First-principles data

- ScGaN2 [R-3m]: PW91 (remark: doubtful: it includes the strain energy of another functional's geometry) energy relative to the Fd-3m order -5.798 meV/atom
- NaTl [P4/mmm], Pm-3m order: PET-MAD-S 1.6 (machine-learned potential) (remark: doubtful) energy relative to the Fd-3m order 22.55 meV/atom